HF₂⁻-mediated Si–N bond breaking in the Si(OH)₃-NHSiH₃ cluster model of silicon nitride in water, 4 further explicit waters, etchant at 1 mol/L, associative path / PBE0-D3(BJ)/SMD//B3LYP-D4 (remark: this method missed its lab check; ωB97M-V's Si-N barriers are far below those from measured etch rates) / ΔG‡(25 °C, largest rise from reactants or any earlier minimum) 46.4 kJ/mol / log10 of the Eyring rate constant per bond (s⁻¹) at 25 °C and 1 M etchant 4.7
aqueous conversion of [La(C3H3O4)(H2O)8]²⁺ (tricapped trigonal prismatic, singlet, ligand bound by 1 carboxyl O, protonated at carboxyl O) to [La(C3H3O4)(H2O)7]²⁺ (capped square antiprismatic, singlet, ligand bound by 2 carboxyl O, protonated at carboxyl O), balanced by liquid water; ligand, in any protonation state: malonate / LC-ωPBE-D3(BJ)/SMD//B3LYP-D4 with no outer waters (remark: not checked against measurements) / standard Gibbs free energy change at 25 °C -11.8 kJ/mol
surface reaction Co(PF₃)₃_ads → Co(PF₃)₂_ads + PF₃_ads at the Co/Si-terminated (110) surface of CoSi₂ / r2SCAN+rVV10//rev-vdW-DF2 (remark: this method puts whole depositions too far uphill) / reaction energy for separately adsorbed reactants and products -0.16 eV
carborundum (F4̄3m), C vacancy at the C-core 90° Shockley partial, Burgers vector 1/6⟨112⟩, line along ⟨110⟩, glide plane (111), core structure: glide set, with the double-period reconstruction, one defect per 12.3 Å of line / r²SCAN (remark: this method missed its lab check in Si) / binding energy to the dislocation (positive = attractive) at a Fermi level 0.52 eV above the VBM 1.88 eV / binding energy to the dislocation (positive = attractive) at a Fermi level 1.72 eV above the VBM 3.68 eV
ordered Hf₀.₅Zr₀.₅O₂ (Pc), complex formed by a substitutional La impurity at the Zr site and H at an interstitial site, polar orthorhombic phase, Hf and Zr in alternate (001) planes, charge -1, spin 1/2, about C1 symmetry, nucleus: Zr with 7 O at 2.12 to 2.38 Å and 1 H at 2.43 Å, with the most spin / HSE06 (remark: hardly checked against measurements for such a metal; this charge is never the stable one; much of the isotropic part may be the PAW potential's error; the isotropic part is numerically unsure by about 3 MHz; the orbital term is left out, and may be large; the isotropic part lacks core polarization) / smallest-magnitude principal value of the ⁹¹Zr hyperfine tensor 56.1 MHz / A(⁹¹Zr) principal value (middle in magnitude) 83.1 MHz / largest-magnitude principal value of the ⁹¹Zr hyperfine tensor 103 MHz
carbon (Fd3̄m), substitutional vanadium atom, charge +1, atom: C with 3 C at 1.54 Å and 1 V at 2.07 Å, 2.1 Å from the defect / r2SCAN ΔSCF (remark: such values missed their lab check; one k-point can split like atoms by about 0.3 eV) / C 1s XPS chemical shift relative to the defect-free host -0.65 eV / C 1s initial-state CLS vs. defect-free bulk -0.25 eV / screening contribution to the C 1s binding-energy shift with respect to the pristine crystal -0.40 eV
Ru(0001) with one hcp-bound O atom per four top-layer Ru atoms (2×2 periodicity), C atom (bonded to 3 H and C; C-C 1.51 Å) of intact adsorbed Hf(NEtMe)4, coverage 0.57 per nm² / PBEsol ΔSCF on r2SCAN+rVV10 geometries (remark: its lab check passed, but had no case like this) / C 1s BE (vs. EF, one-point calibration to experiment) 284.52 eV
H₃PO₄-assisted reaction of H2O with Si(SiH₃)₂F-H (Si cluster model) that breaks the Si–H bond in aqueous solution, 3 further explicit waters, etchant at 1 mol/L, associative path / B3LYP-D4/C-PCM (remark: this method missed its lab check) / ΔG at 25 °C from the lower to the upper of the two points defining the ωB97M-V barrier 91.0 kJ/mol
BaTiO₃ in the perovskite structure with 2 Ca and 2 Zr substituting for Ba and Ti, respectively, per 8 f.u., one quasi-random cell, stress-free / HSE06 on r2SCAN+rVV10 geometries (remark: not checked against measurements) / excess energy over a mechanical mixture of 0.75 perovskite BaTiO₃ and 0.25 perovskite CaZrO₃ 84.3 meV per formula unit
amorphous oxide of In and Zn in the atomic ratio 1:3, O atom (bonded to 4 Zn; 3.35 Å from the defect) at interstitial H (charge +1; as a hydroxyl; nearest metals Zn at 2.4 Å, Zn at 2.5 Å, In at 2.6 Å, In at 2.9 Å and Zn at 2.9 Å) / r²SCAN (remark: such values missed their lab check; a learned potential made the glass; includes a lasting rearrangement of the glass) / ¹⁷O NMR quadrupolar coupling parameter C_Q 2.81 MHz / EFG asymmetry parameter η 0.73
amorphous oxide of In and Zn in the atomic ratio 1:1, O atom (neighbours In at 2.15 Å (which has 6 O), In at 2.15 Å (5 O), Zn at 2.19 Å (4 O), In at 2.20 Å (5 O)), defect-free, quenched sample 6, 1 eV broadening, energy scale calibrated to ZnO's measured peak / LAK with a full core hole on r2SCAN geometries (remark: not checked against measurements; a learned potential made the glass) / peak absorption cross section at the oxygen K edge (1st peak out of 2) 0.68 Mb / O K-edge XAS intensity at the top of peak 2 of 2 (as a cross section) 0.83 Mb
H/Ge(110) at a coverage of one H on every top-layer Ge atom, etch step (*Ge)(*GeH)2Ge(CH3) + H2O(g) → (*Ge)(*GeH)Ge(CH3)(OH) + *GeH2 (H2O breaking the Ge-Ge chain bond), 1.36 nm² cell / HSE06-D3(BJ)//r2SCAN+rVV10 with a ωB97M-V cluster correction (remark: not checked against measurements) / E_ads of the reactant (negative if bound) -0.17 eV / E(product) − E(separated reactants) 1.45 eV